DFT results

According to transition-state theory on r²SCAN+rVV10 (no better than guessing on published processes), the initial uptake of bis(2,4-dimethylpentadienyl)ruthenium after the inhibitor acetylacetone (enol) (100 Pa; a full layer wherever it stays) on bare Ru(0001) versus methylated amorphous SiO2 (SiOCH model) with 2.8 Si-CH3 per nm² and 1.4 OH per nm² (precursor at 10 Pa) (remark: this method missed its lab check on sticking probabilities; first steps on ideal surfaces, not a film's selectivity; one patch of a glass that a learned potential made; the slab may have a lower form; this approach missed its lab check on selectivity; uptake on Ru(0001) may be too high; uptake on SiOCH may be too low) has a log10 of the Ru(0001)/SiOCH uptake rate ratio at 150 °C of 0.2, a log10 of the Ru(0001)/SiOCH uptake rate ratio at 250 °C of -0.3 and a log10 of the Ru(0001)/SiOCH uptake rate ratio at 350 °C of -0.6.